First-principles data

* Cu(acac)2 adsorbed on Al-terminated θ-CuAl2(001) precovered with 21.9 Cu per nm², 1.83 nm² cell, acac: acetylacetonate: RPBE//rev-vdW-DF2 (remark: the same calculation in rev-vdW-DF2 missed its lab check on clean surfaces; the surface itself rearranges; the layer rearranges into a lower form than its reference; an adsorbed state may be short-lived; it may split as it lands; a bond is so stretched that an adsorbate may be little more than its pieces; the layer is metastable) change in adsorption energy relative to the clean surface (positive = weaker binding) 1.22 eV
* monoclinic HfO2 (space group P21/c), Re on Hf's site, net spin 3 μB at charge 0 and 2 μB at charge -1: HSE06 trap level E_t − E_v (1−/0) 4.66 eV, trap depth E_c − E_t (1−/0) 1.06 eV
* hydroxylated α-cristobalite SiO2(101) (single silanols, 4.9 OH/nm²), band of the bend of OH bonded to Hf and Si (one mode per cell) at the reacting site after the step Hf-O-H* + HfCl4 → Hf-O-HfCl3* + HCl (earlier: HfCl4 binds at O-H and loses Cl as HCl, then H2O replaces the grafted group's Cl with OH, releasing HCl (three times)), 1.6 nm² cell: r2SCAN+rVV10 (remark: such values missed their lab check in r2SCAN+rVV10; the product may have lower forms) harm. freq. 1115 cm^-1, harmonic frequency of the deuterated isotopologue (D replacing H) 871 cm^-1
* gaseous FeOBr, name: bromooxoiron: binary-encounter-Bethe (BEB) theory on Hartree-Fock orbitals with an ωB97M-V threshold (remark: not checked against measurements; its ionization threshold is unsure; Hartree-Fock's electronic state may differ from DFT's) total electron ionization cross section at 12 eV 0.240 Å², total electron ionization cross section at 15 eV 1.32 Å², total electron ionization cross section at 20 eV 3.14 Å², total electron ionization cross section at 30 eV 5.50 Å², total electron ionization cross section at 50 eV 7.46 Å², total electron ionization cross section at 70 eV 7.92 Å²
* near-interface As dangling bond backed by Al, Ga and In (one each) in an Al2O3 on As-terminated In0.5Ga0.5As(001) stack, 1.0 Å into the In0.5Ga0.5As from interface 2, the lower As-terminated (001) face of In0.5Ga0.5As against Al2O3, total charge 0, reaction: As• + H2 → As-H + H: HSE06 + transition-state theory with a kT/h prefactor (remark: one path at one site in one model; the dangling bond's spin starts on another atom; the released atom ends up bonded, not free; not checked against measurements) lg(k_f/s⁻¹), ZPE-corrected, at 125 °C 2.7, lg(k_f/s⁻¹), ZPE-corrected, at 400 °C 7.1
* hydroxylated wurtzite ZnO(0001), with 5.6 bridging OH per nm², C atom (in C6H18N3Sn; bonded to 3 H and N; one of 6 alike) of the adsorbed product of the step O-H* + Sn(NMe2)4 → O-Sn(NMe2)3* + HNMe2, coverage 0.92 per nm²: r2SCAN+rVV10 (remark: the slab has an unscreened polarization field; the product may have lower forms) minimum bond distance r_min(C–H) 1.09 Å, maximum bond distance r_max(C–H) 1.10 Å, internuclear distance of the carbon-nitrogen bond 1.44 Å, z − z(top heavy atom of the adsorbate-free surface) 4.2 Å
* nitrogen substituting for oxygen in amorphous InGaZnO4 generated with a cooling rate of 270 K/ps, at an O site originally bonded to Ga at 1.84 Å, Zn at 1.98 Å, Zn at 2.15 Å, In at 2.20 Å, Fermi level at the conduction band minimum, against ½N2 and ½O2: r2SCAN (remark: a learned potential made the glass; not checked against measurements, and a related check on crystals missed; one site in one model) E_f (q = +1) 5.79 eV, E_f (q = -1) 3.93 eV
* hydroxylated (-111) face of monoclinic-phase ZrO2 bearing 4.5 bridging OH groups per square nanometer, surface Zr atom (bonded to 7 O, and to O of the adsorbate; 1.9 Å below the adsorbate-free surface's top heavy atom) beside reacted H2O2 (split into HO2 (on Zr) and H (on O)), coverage 0.75 per nm²: r2SCAN+rVV10 (remark: other products may be lower) minimum bond distance r_min(Zr–O) 2.05 Å, maximum bond distance r_max(Zr–O) 2.27 Å, surface–adsorbate Zr–O bond length 2.77 Å